First-principles data

nickel at a Σ3 (112)[1-10] symmetrical tilt grain boundary in face-centered cubic copper (sitting substitutionally on Cu positions, solute excess counted as 3.19 solute atoms per nm²) was studied in r2SCAN + Landauer transport (remark: this method missed its lab check on pure metals' clean boundaries; the solute hardly binds there; the solute's site lies off the boundary plane; may not be converged), where its specific resistance added to the clean boundary's equals 0.034 fΩ m², its specific resistance equals 0.139 fΩ m², its mean electron reflection probability equals 13.6 % and its Landauer conductance per area equals 0.9743 ×10¹⁵ S/m².
P impurity at the hcp Ru (20-21)[1-210] symmetric tilt GB (sitting substitutionally on Ru positions, solute excess counted as 4.18 solute atoms per nm²) was studied in r2SCAN + Landauer transport (remark: this method missed its lab check on pure metals' clean boundaries; may not be converged), where its specific resistance added to the clean boundary's equals 0.23 fΩ m², its specific resistance equals 0.696 fΩ m², its mean electron reflection probability equals 51.1 % and its Landauer conductance per area equals 0.7343 ×10¹⁵ S/m².
Within r2SCAN + Landauer transport, interstitial C impurity at the asymmetric Σ75 grain boundary (3 -4 0)/(2 -11 10) of bcc Mo, misorientation angle 52.2° (rank 1 among 140 sites, lowest MLIP energy first, solute density 0.67 nm⁻²) (remark: this method missed its lab check on pure metals' clean boundaries) is found to have a specific resistance added to the clean boundary's of 0.023 fΩ m², a specific resistance of 0.968 fΩ m², a mean electron reflection probability (incident from the (3 -4 0) grain) of 53.6 %, a mean electron reflection probability (incident from the (2 -11 10) grain) of 52.9 % and a Landauer conductance per area of 0.5503 ×10¹⁵ S/m².